Calculated properties

We ran HSE06 configuration-coordinate curves (equal parabolas), with PBE+U band edges corrected to HSE06 on Hg in GaN and found that its barrier to non-radiative hole capture is 0.644 eV. When an impurity atom of carbon in the Al12Ga24N36 lattice is calculated with HSE06 configuration-coordinate curves (equal parabolas), with PBE+U band edges corrected to HSE06, the barrier to non-radiative hole capture is 0.339 eV.